Ge1 Ru4 Si1 (Pmc21, No. 26), 1/1 SL by DFT-LDA → density of states within about 0.4 eV of the Fermi level 0.851 states/eV per atom
MnNbCo4 (F-43m), 1 + 1 superlattice by r²SCAN → density of states within about 0.4 eV of the Fermi level 0.896 states/eV per atom, spin polarisation near the Fermi level -49.40 %, largest spin moment on one atom 3.638 μB
As1 Cd1 Fr1 (P-6m2, No. 187) by r2SCAN+SOC → density of states within about 0.4 eV of the Fermi level 0.072 states/eV per atom
Ba2AgIrS4 (C2/m), 1 + 1 superlattice by r²SCAN → density of states within about 0.4 eV of the Fermi level 0.767 states/eV per atom
Si1 Ti3 (Pmmn, No. 59) by TPSS (remark: doubtful: the average over energy may be far from the value at the Fermi level itself, and can even change the other way) → density of states within about 0.4 eV of the Fermi level 0.915 states/eV per atom
Ga1 Ge1 Ir2 (Pmc21, No. 26), 1/1 SL by r²SCAN → density of states within about 0.4 eV of the Fermi level 0.296 states/eV per atom
YInN (P3m1), 2 + 2 superlattice by mTASK → density of states within about 0.4 eV of the Fermi level 0.348 states/eV per atom
Co1 Fe1 Ga2 Ir2 Mn2 (P-4m2, No. 115) by HSE (remark: doubtful: the cell's symmetry or starting geometry may have kept it from a lower structure) → density of states within about 0.4 eV of the Fermi level 0.324 states/eV per atom, spin polarisation near the Fermi level -13.80 %
rock-salt InAs (Fm-3m, No. 225) by r²SCAN → density of states within about 0.4 eV of the Fermi level 0.496 states/eV per atom, shear modulus (Hill average) 32.90 GPa, Young's modulus (Hill average) 85.66 GPa, elastic constant C11 148.6 GPa, elastic constant C12 33.65 GPa, elastic constant C44 22.24 GPa [measured: InAs (F-43m): shear modulus 28 GPa, Young's modulus 74 GPa]
1T-ZrTe2 (P-3m1) by DFT-LDA → density of states within about 0.4 eV of the Fermi level 0.351 states/eV per atom
Ni4Au (Immm) by GGA-PBEsol → density of states within about 0.4 eV of the Fermi level 1.504 states/eV per atom, spin polarisation near the Fermi level -60.15 %, largest spin moment on one atom 0.644 μB
Cu3 Mg2 Pd1 (R-3m, No. 166) by r2SCAN+rVV10 → density of states within about 0.4 eV of the Fermi level 0.320 states/eV per atom
Ta4W2TiAl (P4/mmm), 2 + 2 superlattice by HSE → density of states within about 0.4 eV of the Fermi level 0.707 states/eV per atom
As1 S2 Sc3 (Immm, No. 71) by DFT-LDA → density of states within about 0.4 eV of the Fermi level 0.465 states/eV per atom
Ba1 O8 Sr1 (P2/m, No. 10), 2/2 SL by SCAN+rVV10 (remark: doubtful: the cells may differ in a second way, such as a distortion that only some of them made, so their differences needn't come from the stated change) → density of states within about 0.4 eV of the Fermi level 0.786 states/eV per atom
Cd3 Ir3 Nb2 (R-3m, No. 166), 1/1 SL by vdW-DF-cx → density of states within about 0.4 eV of the Fermi level 0.762 states/eV per atom
Hf1 Mo1 N2 V2 (Imm2, No. 44) by SG4 → density of states within about 0.4 eV of the Fermi level 0.645 states/eV per atom
Ga2 Ni1 Ru1 Sc2 (Pmma, No. 51), 1/1 SL by HSE → density of states within about 0.4 eV of the Fermi level 0.496 states/eV per atom
Ni1 Pt1 Ti6 (Pm-3, No. 200), 1/1 SL by HSE → density of states within about 0.4 eV of the Fermi level 0.755 states/eV per atom
Au2 Ti1 (P6/mmm, No. 191) by WC → density of states within about 0.4 eV of the Fermi level 0.719 states/eV per atom
Hf3Sn (Pm-3n) by GGA-PBEsol → density of states within about 0.4 eV of the Fermi level 1.101 states/eV per atom
Ag1 Co1 Cu4 (Amm2, No. 38), 1/1 SL by SCAN+rVV10 → density of states within about 0.4 eV of the Fermi level 0.364 states/eV per atom, spin polarisation near the Fermi level -16.62 %, largest spin moment on one atom 1.784 μB
Ca1 Ge2 N2 Sr1 (P4mm, No. 99), 1/1 SL by vdW-DF3-opt1 → density of states within about 0.4 eV of the Fermi level 0.181 states/eV per atom
Al1 Co1 Ni1 Si2 (P2/m, No. 10), 1/1 SL by HSE → density of states within about 0.4 eV of the Fermi level 0.177 states/eV per atom
Au1 Cu1 Ni6 (P2/c, No. 13), 2/2 SL by r²SCAN → density of states within about 0.4 eV of the Fermi level 1.035 states/eV per atom, spin polarisation near the Fermi level -69.15 %
Au4 Bi1 In4 Sn1 (P3m1, No. 156), 1/1 SL by TM (remark: doubtful: differences from other cells or methods may come from unequal k-meshes, smearings or other settings) → density of states within about 0.4 eV of the Fermi level 0.438 states/eV per atom
C1 Cu1 In1 Tb1 Y1 (Pmm2, No. 25), 2/2 SL by r²SCAN → density of states within about 0.4 eV of the Fermi level 0.739 states/eV per atom, spin polarisation near the Fermi level -12.56 %, largest spin moment on one atom 5.933 μB
WPt (Pmma) by GGA-PBEsol → density of states within about 0.4 eV of the Fermi level 0.610 states/eV per atom
S2 Se5 Sn4 Te1 (P3m1, No. 156) by r2SCAN+D3(BJ) → density of states within about 0.4 eV of the Fermi level 0.138 states/eV per atom
N4 Os1 Ru1 (Pmn21, No. 31), 2/2 SL by HSEsol → density of states within about 0.4 eV of the Fermi level 0.205 states/eV per atom
MgCo2Zn3Si2 (P3m1) by r²SCAN → density of states within about 0.4 eV of the Fermi level 0.293 states/eV per atom
TiNbPd4Al2 (P-3m1), 2 + 2 superlattice by DFT-LDA → density of states within about 0.4 eV of the Fermi level 0.638 states/eV per atom